First-principles data

1. dried amorphous SiO2, with strained, exposed Si and 1.4 free OH per nm², C atom (bonded to 3 H and C; one of 3 alike) of intact adsorbed NEt3, coverage 0.69 per nm²: HSE06 ΔSCF on r²SCAN+rVV10 geometries (remark: its lab check passed, but had no case like this; one small patch, and a learned potential made the glass; the surface is metastable, as it has a lower form) carbon 1s ionisation energy referred to the adsorbate-free surface's vacuum level after calibration against a single measured line 290.84 eV